DFT results

r2SCAN gives orthorhombic Ba2Pt2SnSbGe4 (Amm2) a crystal density of 8.413 g/cc, a mean nearest-neighbour distance of 2.774 Å, an a of 6.715 Å, a lattice parameter b of 6.715 Å, a c-axis length of 10.47 Å and a Sn–neighbour distance averaged over the 5 closest atoms of 2.820 Å.